| compound | symmetry | method | highest infrared-active longitudinal optical mode frequency [1/cm] |
|---|---|---|---|
| Sc₂VMoO₆ | R3, no. 146 | r²SCAN+U and HSE06 | 705 |
| mercuric cyanamide | P2₁/c, no. 14 | r²SCAN and r²SCAN+rVV10 | 2204 |
| Be₃(PO₄)₂·2H₂O | C2/c, no. 15 | DFT (r2SCAN) | 3685 |
| chalcopyrite silver gallium disulfide | I4̄2d, no. 122 | DFT (r2SCAN) | 389 |